Task: estimate the rev-vdW-DF2 result for an ordered monolayer of the thiol C11H24OS (R-SH → RS* + H*, R = 11-hydroxyundecyl, H* on a surface anion) on bare α-Al2O3(0001) (5.11 molecules per nm², 1 per cell).
Answer: gauche defect count of the molecular tails 0 per cell, average number of bonds to the surface 1 per molecule and S–Al adsorption bond length (S of the molecule, Al of the surface) 2.22 angstrom

Task: estimate the rev-vdW-DF2 result for an ordered monolayer of the carboxylic acid C5H10O2 (R-COOH → RCOO* + ½ H2, R = butyl) on bare (110)-oriented molybdenum surface (molecular coverage 3.58 nm⁻², 1 per periodic cell) (remark: a carboxylate has bent over, and binds through its carbon too).
Answer: gauche defect count of the molecular tails 0 per cell, average number of bonds to the surface 6 per molecule, bond length ⟨r(O_mol–Mo_surf)⟩ 2.17 angstrom and bond length ⟨r(C_mol–Mo_surf)⟩ 2.40 angstrom

Task: estimate the rev-vdW-DF2 result for an ordered monolayer of the phosphonic acid C8H19O3P (R-PO(OH)2 → RPO3H* + ½ H2, R = octyl) on bare (100)-oriented copper surface (molecular coverage 5.26 nm⁻², 2 per periodic cell) (remark: a proton has passed between the heads, so the equation gives their average form).
Answer: gauche defect count of the molecular tails 0 per cell, average number of bonds to the surface 2.5 per molecule and bond length ⟨r(O_mol–Cu_surf)⟩ 2.03 angstrom

Q: What does rev-vdW-DF2 give for an ordered monolayer of the thiol C11H24OS (R-SH → RS* + H*, R = 11-hydroxyundecyl, H* on a surface anion) on clean (-111) surface of monoclinic HfO2 (molecular coverage 4.58 nm⁻², 2 per periodic cell) (remark: protons moved, so the layer isn't quite the equation's product)?
A: The gauche defect count of the molecular tails is 0 per cell, the average number of bonds to the surface is 1 per molecule and the bond length ⟨r(S_mol–Hf_surf)⟩ is 2.76 angstrom.

Task: estimate the rev-vdW-DF2 result for an ordered monolayer of the carboxylic acid C11H5F17O2 (R-COOH → RCOO* + H*, R = 1H,1H,2H,2H-perfluorodecyl, H* on a surface anion) on clean TiO2 anatase (101) (molecular coverage 2.58 nm⁻², 1 per periodic cell).
Answer: gauche defect count of the molecular tails 0 per cell, average number of bonds to the surface 2 per molecule and bond length ⟨r(O_mol–Ti_surf)⟩ 2.08 angstrom

Q: What does rev-vdW-DF2 give for an ordered monolayer of the thiol C4H10S (R-SH → RS* + ½ H2, R = butyl) on bare (110)-oriented tungsten surface (molecular coverage 4.04 nm⁻², 2 per periodic cell)?
A: The gauche defect count of the molecular tails is 0 per cell, the average number of bonds to the surface is 3 per molecule and the bond length ⟨r(S_mol–W_surf)⟩ is 2.44 angstrom.

Q: What does rev-vdW-DF2 give for an ordered monolayer of the alkene C14H25F3 (Si-H* + R-CH=CH2 → Si-CH2CH2R*, R = 12,12,12-trifluorododecyl) on H–Si(100)-2×1 (two H per dimer, one on each Si) (molecular coverage 3.38 nm⁻², 2 per periodic cell)?
A: The gauche defect count of the molecular tails is 0 per cell, the average number of bonds to the surface is 1 per molecule and the bond length ⟨r(C_mol–Si_surf)⟩ is 1.92 angstrom.

Task: estimate the rev-vdW-DF2 result for an ordered monolayer of the thiol C12H23F3S (R-SH → RS* + ½ H2, R = 12,12,12-trifluorododecyl) on bare (0001)-oriented ruthenium surface (molecular coverage 4.54 nm⁻², 2 per periodic cell).
Answer: gauche defect count of the molecular tails 0 per cell, average number of bonds to the surface 3 per molecule and bond length ⟨r(S_mol–Ru_surf)⟩ 2.55 angstrom